DFT results

DFT-LDA gives MoS2TaTe2 (space group P-6m2) an electronic DOS in a window of about ±0.4 eV centered on the Fermi energy of 0.541 states/eV per atom. DFT-LDA gives a sheet of SnGeS2Se2 (space group Pm) (1 layer) (remark: doubtful) an E_vac − E_VBM of 5.99 eV.